Simulation summary

| formula | symmetry | system | functional | barrier height for electron injection from ZnO (HSE06) [eV] | HSE06 hole injection barrier from ZnO [eV] | minimum band offset relative to ZnO (HSE06) [eV] |
|---|---|---|---|---|---|---|
| orthorhombic LiGaO2 (010) surface | #33 | atoms: as cut, against: ZnO | band alignment (HSE06, as a correction to r2SCAN) | 2.33 | 0.23 | 0.23 |